According to transition-state theory on rev-vdW-DF2//r2SCAN+rVV10, the reaction C4H11O3Si* + H2O → Si(nBu)(OH)3 + OH* at a full inhibitor layer of butyltrihydroxysilane (bound by Si(nBu)(OH)3 + OH* → SiC4H11O3* + H2O; 4.2 per nm²) on a-HfO₂ with an OH site density of 6.7 sites/nm² (supercell area 1.19 nm², p_gas = 10 Pa) (remark: r2SCAN+rVV10 missed its lab check on layers' densities and losses; one patch of a glass that a learned potential made; the reference surface relaxed to a lower form) has an Ea for desorption of the gaseous product (Arrhenius, 250 °C) of 1.10 eV and a log10 k in s⁻¹ for the product desorption step at 250 °C of 10.5.
According to transition-state theory on rev-vdW-DF2//r2SCAN+rVV10, the reaction O-H* + Ru(EtCp)2 → O-Ru(EtCp)* + EtCpH (Ru(EtCp)2 = bis(ethylcyclopentadienyl)ruthenium) at a full inhibitor layer of (dimethylamino)dimethyl(3,3,3-trifluoropropyl)silane (bound by SiMe2(C2H4CF3)(NMe2) + H* → SiC5H10F3* + C2H7N; 2.1 per nm²), less one molecule per cell, on amorphous SiO2 with 4.1 OH per nm² (1.45 nm² cell, gas at 10 Pa) (remark: not checked against measurements; one patch of a glass that a learned potential made; the slab has a lower form; with estimated vibrations) has an Ea for desorption of the gaseous product (Arrhenius, 250 °C) of 1.25 eV and a log10 k in s⁻¹ for the product desorption step at 250 °C of 8.5.